| Crystal | Space group | Case | Method | Remark | Result |
|---|---|---|---|---|---|
| Hf3AlN | Cmcm | Bi substituting for Hf (15-fold site), 1 in 18 | OFR2 | doubtful: it includes the strain energy of another functional's geometry | substitution energy 3.26 eV |
| PbSnTe2 | Amm2 | sheet, 1 layer | DFT (LDA) | doubtful | ionization potential 4.34 eV |
| Zr5In | P-62m, no. 189 | Hf_Zr (next to 2 In and 10 Zr), 1 in every 30 substituted | DFT-r2SCAN | - | density of states within about 0.4 eV of the Fermi level 0.903 states/eV per atom |
| Pt3Ge | I4/mcm | - | DFT-HSE06 | - | density of states within about 0.4 eV of the Fermi level 0.235 states/eV per atom |